Computed values

[rev-vdW-DF2//r²SCAN+rVV10] bare W(110), (cyclopentadienyl)tris(dimethylamido)hafnium adsorbed on a full inhibitor layer of HCOOH (bound by HCOOH → CHO2* + ½ H2; 7.4 per nm²), less one molecule per cell,, 1.48 nm² cell (remark: not checked against measurements): E_ads of the molecule (negative = bound) = -0.86 eV